Computed values

Ir3Pt5P3 (R3m), (11-23)-oriented surface
functional: r²SCAN
surface energy γ: 1.58 J/m2

Sr3Fe2O6 (Cc)
functional: r²SCAN+U
elastic shear modulus: 44 GPa
elastic modulus: 115 GPa

Mg4NbRh4Zn (Cmmm), (010) surface, sites: 2
functional: the study of adsorption in the RPA (on RPBE's orbitals and structures)
energy of on-top CO relative to the most favourable alternative site in the random-phase approximation: -0.13 eV

Ni2CuGe3 (P63/mcm), (11-21)-oriented surface
functional: r²SCAN
work function Φ: 4.53 eV